## Ca2PdO4 (space group Cmmm, #65)
SevenNet-l3i5 (machine-learned potential) results
lowest q = 0 optical phonon frequency ν_opt (minus sign if imaginary): 132.2 1/cm

## 3R beta-CuCNS (space group R3m, #160), +1% uniaxial strain along [11-20]
DFT (PBEsol) results
static dielectric constant: 5.7

## K2TlAsBr6 (space group R3, #146), on the lattice of K2TlAsCl6
DFT (PBEsol) results
lowest q = 0 optical phonon frequency ν_opt (minus sign if imaginary): 35.83 1/cm

## Ta4Mo (space group R-3m, #166)
DFT (PBEsol) results
remark: without LO-TO splitting
highest-frequency Γ mode without LO–TO splitting: 206 1/cm

## Zr2SSeTe2 (space group P3m1), -1% uniaxial strain along [11-20]
r2SCAN+D3(BJ)-ATM results
V/N: 27.6 Å3/atom

## Cu2ZnI4 (space group P-42m)
GFN1-xTB (tight binding) results
single-crystal elastic constant C33: 37.43 GPa
single-crystal elastic constant C44: 17.00 GPa
Poisson's ratio (Voigt–Reuss–Hill average): 0.284
longitudinal acoustic velocity (polycrystalline average): 2.853 km s⁻¹
vt (polycrystal): 1.566 km s⁻¹
Debye characteristic temperature from elastic data: 162.4 K

## IrAg2CuAl4 (space group P3m1, #156)
OFR2 results
density of states within about 0.2 eV of the Fermi energy: 0.234 states/eV per atom

## ScCuPb (space group F-43m), on the lattice of ScAuPb
DFT (r2SCAN) results
calculated energy gap: 0.00 eV

## SrZrAsPO8 (space group Cm, #8)
DFT (r2SCAN) results
remark: doubtful
directional harmonic mean hole mass ⟨1/mh*⟩⁻¹: 4.944 m0

## BaSrPb2O6 (space group Imm2, #44)
DFT (PBEsol) results
remark: without LO-TO splitting
highest-frequency Γ mode without LO–TO splitting: 592 1/cm

## MoPd2Au2 (space group P-3m1, #164)
LDA (VWN) results
calculated energy gap: 0.00 eV

## AgCuZnGeTe4 (space group I-4, #82), +1.5% biaxial strain in the (001) plane, other dimensions held
MACE-MPA-0 (machine-learned potential) results
total energy per atom referenced to zero strain: 3.467 meV/atom
average in-plane stress (σxx + σyy)/2 (tensile > 0): 1.196 GPa

## GeClI (space group Pnma, #62), on the lattice of SnClI
evGW0@PBEsol results
calculated minimum direct band gap: 3.454 eV

## Ti4Bi2Sb5As (space group Amm2), +2.4% biaxial strain in the (010) plane
DFT (r2SCAN) results
d_max from Bi to its first coordination shell: 3.004 angstrom
strain perpendicular to the (010) plane: -1.419 %

## SrMgRh2Ge2 (space group P-3m1, #164)
AM05 results
V/N: 19.0 Å3/atom

## LaAuAl5 (space group P4/mmm, #123)
DFT (r2SCAN) results
mass density: 5.560 g/cc
mean NN distance: 2.767 angstrom
lattice constant a: 4.448 angstrom
length of lattice vector c: 7.106 angstrom
⟨d⟩ from the Au site to its 8 NNs: 2.643 angstrom

## CsZnSb (space group P-6m2, #187)
hybrid DFT (HSE06) results
single-crystal elastic constant C13: 6.11 GPa
single-crystal elastic constant C33: 37.75 GPa
single-crystal elastic constant C44: 10.45 GPa
Poisson's ratio (Voigt–Reuss–Hill average): 0.224
longitudinal acoustic velocity (polycrystalline average): 3.173 km s⁻¹
vt (polycrystal): 1.893 km s⁻¹

## AuIn4AlSe8 (space group P-42m, #111)
PET-OMAD-S (machine-learned potential) results
formation energy: -0.48 eV per atom

## ringwoodite (Mg2SiO4), +3% biaxial strain in the (110) plane, other dimensions held
CAM-B3LYP results
calculated energy gap: 9.61 eV
measured: unstrained Mg2SiO4 (forsterite, Pnma): band gap = 8.8 eV (298 K, approximate value)

## La2SnN (space group R-3m, #166), on the lattice of Y2SnN
hybrid DFT (HSE06) results
density of states within about 0.2 eV of the Fermi energy: 0.281 states/eV per atom
average vF: 5.690 10⁵ m/s

## SrCaNBr (space group P2/m, #10)
rev-vdW-DF2 results
conduction-band effective mass: 0.26 m0

## LaHg3Al (space group I4mm, #107), -0.5% biaxial strain in the (001) plane
SevenNet-l3i5 (machine-learned potential) results
lowest q = 0 optical phonon frequency ν_opt (minus sign if imaginary): 20.01 1/cm

## hcp Ga (space group P6_3/mmc, #194)
hybrid DFT (HSE06) results
density of states within about 0.2 eV of the Fermi energy: 0.365 states/eV per atom
average vF: 17.30 10⁵ m/s

## ZrTa2W (space group P4/mmm, #123)
DFT (r2SCAN) results
density of states within about 0.2 eV of the Fermi energy: 1.258 states/eV per atom
average vF: 4.010 10⁵ m/s
unscreened plasma energy averaged over polarisation directions: 5.987 eV
Drude ħω_p (ab-plane component): 6.478 eV
Drude plasma energy ħω_p along the c axis: 4.859 eV
directionally averaged resistivity–mean free path product: 6.421 10⁻¹⁶ Ω m²